First-principles data

compound & method & result \\
\hline
C hopping along NH(for O)-Sn(for Si⁴⁺)-NH(for O) at a Si(001)/SiO2 interface, model A (around 4: Si-O-Si 126° and 162°) at -6.0% strain & PET-MAD (a learned potential) & site energy difference (final site minus initial site) 1.45 eV; migration barrier E$_m$ 2.71 eV \\
Ca hopping along Si⁴⁺-S(for O)-Si⁴⁺ in amorphous SiO2, model A (across 22: Si-O-Si 136°) with charge +2 & HSE06 & formation energy referenced to the atom in crystalline Si and the host in the same charge state -12.1 eV; site energy difference (final site minus initial site) 0.184 eV \\
Σ11(332) copper grain boundary with oxygen occupying interstice 2 and sulfur replacing the host atom at the tight site & PET-MAD (a learned potential, grain ang: 16, relaxed ang: 12) & segregation energy per point defect -0.354 eV; grain boundary energy 0.379 J/m^2; grain boundary excess volume 0.931 angstrom \\
Al migration along Si²⁺-O-Si³⁺ at a rough Si(001)/SiO$_2$ interface under +6.0% strain (across site 31, Si-O-Si angle 172°) & PET-MAD (a learned potential) & site energy difference (final site minus initial site) 1.29 eV; migration barrier E$_m$ 1.34 eV \\
Sb_Si defect coordinated to 1 Zr and 4 Si at site 2 in plane 2 of Si/a-Zr$_{0.50}$Si$_{0.50}$ junction sample 2 & PET-MAD (a learned potential, unrelaxed) & segregation energy E$_{seg}$ from the bulk -0.526 eV \\
Σ17(334) boundary in molybdenum missing its tightly packed atom & PET-MAD (a learned potential) & segregation energy per point defect -2.64 eV; grain boundary energy 1.80 J/m^2; grain boundary excess volume 0.146 angstrom \\
sample 4 of the interface between amorphous Ti$_{0.62}$(Si,Ge)0.38 and the underlying Si$_{0.5}$Ge$_{0.5}$ with S-for-Ge substitution in the film (site 6, adjacent to 7 Ti and 2 Si) & a tunnelling model on HSE06 + spin-orbit coupling & log10 of the specific contact resistivity in Ω·cm² -8.69 \\
O* on +8%-strained Al_ML/Hf/Al(111) & PET-MAD (a learned potential) & energy of adsorption of oxygen at 1/4 ML surface coverage -5.64 eV; differential O chemisorption energy (1/4 → 1/2 ML) -5.77 eV; oxygen adsorption energy for the coverage step from 1/2 to 1 ML -6.28 eV; out-of-plane O vibration frequency at 1/4 monolayer 270 1/cm \\
H hopping along NH(for O)-Ga(for Si⁴⁺)-O in amorphous SiO2, model A (around 12: Si-O-Si 123° and 154°) & PET-MAD (a learned potential) & site energy difference (final site minus initial site) 0.999 eV; migration barrier E$_m$ 1.28 eV \\
B hopping along O-Si⁴⁺-O at a Si(111)/SiO2 interface, model A (around 6: Si-O-Si 130° and 120°) at +6.0% strain & PET-MAD (a learned potential) & defect formation energy relative to the atom in c-Si 2.14 eV; site energy difference (final site minus initial site) 0.267 eV \\
As for Ge in the film (site 24, with 7 Ti as neighbours) at a contact of amorphous Ti0.50(Si,Ge)0.50 on Si0.5Ge0.5, wide sample 6 & a tunnelling model on r²SCAN (VASP, relaxed, k points: 3) & log10 of the specific contact resistivity in Ω·cm² -8.84 \\
a Σ5(310) grain boundary in Mo with C in hole 1 and C in hole 3 and C for its tight atom & PET-MAD (a learned potential) & segregation energy per point defect -1.60 eV; grain boundary excess volume 1.13 angstrom \\
silicon contacted by amorphous Ti$_{0.50}$Si$_{0.50}$ (sample 26) with B in place of Si at site 1 of plane 3 (4 neighboring Si atoms) & a tunnelling model on r²SCAN (our DFT code, on VASP's structure) & log10 of the specific contact resistivity in Ω·cm² -8.98 \\
substitutional Sn on Si site 1 (2 Ge and 2 Si neighbors) in layer 3 of the a-Ti$_{0.50}$(Si,Ge)0.50/Si$_{0.5}$Ge$_{0.5}$ interface (sample 15) & r2SCAN & ΔV on dopant incorporation 7.51 Å^3; energy left over after taking out the dopant atom 0.00038 eV; magnitude of the residual volume change after removing the dopant 0.13 Å^3 \\
silicon contacted by amorphous Co$_{0.50}$Si$_{0.50}$ (sample 3) with B in place of Si at site 1 of plane 3 (4 neighboring Si atoms) & r²SCAN (VASP, relaxed) & segregation energy E$_{seg}$ from the bulk -0.207 eV; change in electron barrier height (ΔΦ$_B$,n) 0.506 eV; ΔV on dopant incorporation -10.5 Å^3 \\
the insertion of SiCl2 into H3Ge-SH & OrbMol (a learned potential, on PBE0 structures) & binding energy (BE) of the intermediate complex 41.46 kJ mol⁻¹; insertion activation energy ΔE‡ 35.91 kJ mol⁻¹; energy of reaction -161.04 kJ mol⁻¹ \\
a Σ13(320) grain boundary in Mo with C in hole 1 and O in hole 2 and C for its tight atom & PET-MAD (a learned potential) & segregation energy per point defect -1.96 eV; grain boundary energy -0.943 J/m^2; grain boundary excess volume 0.565 angstrom \\
O2 on Ag(111), bare & r²SCAN (VASP) & E$_a$ for O$_2$ dissociation 0.62 eV; O$_2$ dissociative adsorption energy E$_{ads}$ -0.921 eV; Φ before O$_2$ adsorption 4.50 eV \\
gold (111) surface with adsorbed O atoms & the mean of r²SCAN and BEEF-vdW & energy of adsorption of oxygen at 1/4 ML surface coverage -0.0502 eV \\
oxygen on Pd_ML/Ru(0001) exposed to 1000 L O$_2$ at 550 K & the mean of r²SCAN and BEEF-vdW & adsorption energy of the last-adsorbed oxygen atoms -0.765 eV; average oxygen chemisorption energy -0.759 eV \\
(10-15) grain boundary in Ru with C in hole 1 and O in hole 3 and C for its tight atom & PET-MAD (a learned potential) & segregation energy per point defect -1.26 eV; grain boundary energy -0.14 J/m^2; grain boundary excess volume 0.696 angstrom \\
substitutional B on Si site 1 (3 Ge and 1 Si neighbors) in layer 2 of the a-Ti$_{0.50}$(Si,Ge)0.50/Si$_{0.5}$Ge$_{0.5}$ interface (sample 4) & HSE06 + spin-orbit coupling & segregation energy E$_{seg}$ from the bulk -0.567 eV; change in electron barrier height (ΔΦ$_B$,n) 0.106 eV \\
oxygen on Ni(111) at +5% strain & BEEF-vdW (Quantum ESPRESSO) & energy of adsorption of oxygen at 1/4 ML surface coverage -2.41 eV; differential O chemisorption energy (1/4 → 1/2 ML) -1.65 eV; oxygen adsorption energy for the coverage step from 1/2 to 1 ML -0.433 eV; out-of-plane O vibration frequency at 1/4 monolayer 418 1/cm \\
Si hopping along O-Si⁴⁺-CH2(for O) at a thick Si(001)/SiO2 interface, model A (around 18: Si-O-Si 136° and 129°) at +0.7% strain & PET-MAD (a learned potential) & defect formation energy relative to the atom in c-Si 4.38 eV; migration barrier E$_m$ 1.28 eV \\